Computed values

NiPt2Al4 (R-3m) by DFT (r2SCAN) → elastic stiffness constant C11 262 GPa, elastic stiffness constant C12 139 GPa, elastic stiffness constant C13 108 GPa, elastic stiffness constant C33 270 GPa, elastic stiffness constant C44 47.6 GPa, elastic stiffness constant C14 -28.6 GPa
Ba(H2Se)(SeH)2 (Pmc21, no. 26) by r2SCAN+rVV10 → electric field gradient Vzz at Ba -6.33 ×10²¹ V/m², asymmetry parameter η of the Ba EFG tensor 0.75, absolute value of the nuclear quadrupole coupling constant of barium 36.1 MHz, highest pure quadrupole resonance frequency of barium 19.7 MHz